Calculations on an Al atom (bonded to 3 Cl, and to F of the surface) of intact adsorbed AlCl3 on fluorinated MgO(111), with 13.1 bridging F per nm² (coverage 1.09 per nm²) with r2SCAN+rVV10 yield a bond length Al-Cl of 2.09 Å, a bond length Al-F (to the surface) of 2.03 Å and a height above the adsorbate-free surface's top heavy atom of 2.3 Å.
Calculations on an Al atom (in AlCl2; bonded to 2 Cl, and to Si of the surface) of the adsorbed product of the step Si-H* + AlCl3 → Si-AlCl2* + HCl on 2×1-reconstructed Si(100) slab with both atoms of every dimer singly H-terminated (0.85 nm⁻² coverage) with r2SCAN+rVV10 (remark: the product may have lower forms) yield a bond length Al-Cl of 2.09 Å, a bond length Al-Si (to the surface) of 2.41 Å and a height above the adsorbate-free surface's top heavy atom of 2.2 Å.